Simulation summary

r²SCAN predicts that a (201) slab of GeLa2Ni4Sb3 (space group No. 115) (spin polarisation off) has a surface formation energy of 1.10 J m-2.

r2SCAN+rVV10 predicts that a (110) slab of sphalerite SeZn has a surface formation energy of 0.56 J m-2. Experiment gives it a surface energy of 0.6 J/m² ((110) face, fracture energy, fracture experiments).

r²SCAN gives a (01-12) slab of Ca7Mg4NiO12 (space group No. 156) a surface formation energy of 1.28 J m-2.

r²SCAN predicts that the (031) surface of Y7Ru2Te2 (space group Imm2) has a surface formation energy of 0.86 J m-2.

r²SCAN gives a (107) slab of Fe3Ni4 (space group No. 139) a surface formation energy of 2.22 J m-2.

r²SCAN gives a (0001) slab of BaLa2O2 (space group No. 164) a surface formation energy of 0.42 J m-2.

r²SCAN gives the (20-25) surface of Nb6Zn7 (space group R-3m) a surface formation energy of 2.19 J m-2.

r²SCAN gives the (501) surface of Cr4Re (space group I4/m) a surface formation energy of 2.99 J m-2.

GGA-PBEsol predicts that a (111) slab of CaNbO3 (space group No. 62) has a surface formation energy of 1.44 J m-2.

GGA-PBEsol predicts that a (110) slab of Pt3Sc2Ti (space group No. 71) has a surface formation energy of 1.68 J m-2.

r²SCAN gives a (30-1) slab of GeS3Sc6 (space group No. 11) a surface formation energy of 1.01 J m-2.

r2SCAN+rVV10 gives a (20-1) slab of In7SbSe20 (space group No. 8) a surface formation energy of 0.18 J m-2.

r²SCAN predicts that a (310) slab of CPbZr3 (space group No. 221) has a surface formation energy of 1.55 J m-2.

r2SCAN+rVV10 gives a (111) slab of PaZr2 (space group No. 63) a surface formation energy of 2.06 J m-2.

r²SCAN gives a (211) slab of Si2WZr2 (space group No. 127) a surface formation energy of 2.21 J m-2.

r²SCAN gives a (0001) slab of AlHf2Os3 (space group No. 166) a surface formation energy of 2.42 J m-2.